formula; space group; functional; result
ZrTiSn; P4/nmm, No. 129; r²SCAN; electronic DOS at the Fermi energy 0.54 per eV per atom
Mg4IrAg; C2/m; r²SCAN; "nearest-neighbour bond length d(Mg–Ir) 2.68 Å; nearest-neighbour bond length d(Mg–Ag) 2.82 Å"
Ti6RhIr; Cmmm; r²SCAN; net magnetic moment μ 0.00 μ_B/atom
Y3Sb2As; I4/mmm, No. 139; r²SCAN+rVV10; "imaginary dielectric function ε_2 (interband only) at 3 eV 11; imaginary dielectric function ε_2 (interband only) at 5 eV 11"
NaSeBr4; P-1, No. 2; r²SCAN+rVV10; average volume per atom 29.9 Å^3/atom
RaEuF5; C2/c, No. 15; r²SCAN; "⟨V_Bader⟩(Ra) 26.9 Å3; ⟨V_Bader⟩(Eu) 14.2 Å3; ⟨V_Bader⟩(F) 14.6 Å3"
Sc3HfSi8; Pmm2, No. 25; r²SCAN; "L* 78; color coordinate a* 1; b* 5; chroma C* 5"
YZnGa; P63mc; r²SCAN; calculated band gap 0.00 eV
Mg2Au4Ga; C2/m, No. 12; r²SCAN; "optical reflectivity R at 450 nm 72 %; optical reflectivity R at 550 nm 73 %; optical reflectivity R at 633 nm 70 %; optical reflectivity R at 650 nm 70 %"
BaNiB2O5; P1, No. 1; r²SCAN+U; "nearest-neighbour bond length d(B–O) 1.36 Å; nearest-neighbour bond length d(Ni–O) 1.94 Å; nearest-neighbour bond length d(Ba–O) 2.71 Å"
Sc2TaRh3; Cmmm, No. 65; r²SCAN; ρλ figure of merit along the worst transport axis 13.7 ×10⁻¹⁶ Ω m²
Rb3Ce2InSe6; C2/m, No. 12; r²SCAN+rVV10; m_e* 1.10 m0